DFT (r2SCAN) gives Zr5TaRu6 (Immm, no. 71) a C11 of 311 GPa, a C12 of 129 GPa, a C13 of 169 GPa, a C22 of 355 GPa, a C23 of 127 GPa and a C33 of 312 GPa.